Simulation summary

According to PBE0-D3(BJ), the gas-phase reaction HfEt4 + HF → HfEt3F + C2H6 has a reaction enthalpy at 298 K of -239.9 kJ/mol and a reaction entropy at 298 K and 1 bar of 1 J/(mol K).
According to DFT-r2SCAN, helium interstitial migration in cubic Rh in Fm-3m (remark: not checked against measurements) has a migration barrier for diffusion in three dimensions (without zero-point energy) of 0.15 eV and a migration barrier for diffusion in three dimensions (with zero-point energy) of 0.11 eV.
At the transition-state theory on optB88-vdW//r²SCAN+rVV10 level, MoO2Cl2 adsorbed on a full inhibitor layer of diethyl sulfide (bound by Et2S → C2H5S* + C2H5*; 2.2 per nm²) on pristine TiN(100) (1.78 nm² cell) (remark: not checked against measurements; with estimated vibrations) shows a Arrhenius activation energy of molecular desorption (400 °C) of 2.70 eV, a log10 of the rate constant of molecular desorption in s⁻¹ (250 °C) of -6.9, a log10 of the rate constant of molecular desorption in s⁻¹ (400 °C) of -1.1 and a log10 of the rate constant of molecular desorption in s⁻¹ (550 °C) of 2.6.
According to RPBE on rescaled rev-vdW-DF2 geometries, a single Ga_Al defect 5.8 Å beneath the Al-terminated RuAl(100) surface (remark: the same calculation in rev-vdW-DF2 missed its lab check on pure metals) has a substitution energy (Ga taken from gaseous GaH3 minus 3/2 H2, Al returned to solid Al) of -0.39 eV.